Computed values

[DFT-HSE06] B-type aluminum metaphosphate (P21/c): calculated energy band gap = 7.93 eV
[DFT-r2SCAN] Na2PdTeO6 (P-31c): calculated energy band gap = 2.10 eV
[r²SCAN+U] TlCuFeF6 (C2): calculated energy band gap = 2.64 eV
[DFT-HSE06] C16H17NO5S (P-1): calculated energy band gap = 3.05 eV
[DFT-HSE06] Cs3RhH6 (Fm-3m): calculated energy band gap = 4.29 eV
[DFT-HSE06] KPtIO6 (P312): calculated energy band gap = 3.91 eV
[r²SCAN+rVV10] C2H8NNaO6P2 (P-1): calculated energy band gap = 6.08 eV
[DFT-HSE06] Ba3As2O6 (P-1): calculated energy band gap = 4.58 eV